Calculations on Ga6Ni2Fe4Gd (Immm) with r²SCAN yield a volume per atom of 14 A^3/atom.
Measurements on GaCuSe2 (I-42d) find a formation enthalpy of -316.6 kJ/mol. With r²SCAN, we obtain for GaCuSe2 (P-4m2) a formation energy per atom of -0.6 eV atom⁻¹.
With r2SCAN+U, we obtain for CrAl3Zn2O8 (R-3m) a formation energy per atom of -2.8 eV atom⁻¹.
Calculations on ScRbI3 (P63/mmc) with r2SCAN+rVV10 yield a formation energy per atom of -1.5 eV atom⁻¹.
Calculations on LuCu2ScS4 (Pmc21) with r²SCAN yield a volume per atom of 19 A^3/atom.
With HSE06, we obtain for ScZnPO (R-3m) a calculated band gap of 1.4 eV.
With r²SCAN, we obtain for ThGd4CN4 (I4/mmm) (remark: the magnetic order is undecided) a net magnetization of 0.0 μB per atom.
With r2SCAN+rVV10, we obtain for TiOF2 (P4/mbm) a volume per atom of 13 A^3/atom.
Calculations on CuOHF (Pna21) with r²SCAN yield a max. AM spin splitting of 0.12 eV, an average AM spin splitting of 0.014 eV and an E(lowest non-altermagnetic order) − E(lowest altermagnetic order) of 1.4 meV per magnetic atom.
With r2SCAN+rVV10, we obtain for Pt2TlSe3 (P-3m1) a formation energy per atom of -0.5 eV atom⁻¹.
With r²SCAN, we obtain for DyMn6Al6 (Imm2) (remark: 4f moments left out) a maximum magnetic moment on an individual atom of 3.13 μ_B, a saturation magnetisation μ_0M_s of 0.00 T, an absolute value of the spin polarization at EF of 0.0 % and an energy change from FM to the most stable non-FM ordering of -155 meV per magnetic atom.
Calculations on Ir3Os2V7Ta4 (P1) with r²SCAN yield a volumetric mass density of 14.32 g/cm³, an energy relative to competing phases of 48 meV/atom, an atomisation energy per atom of 6.84 eV atom⁻¹ and a density of states at the Fermi level of 0.67 per eV per atom.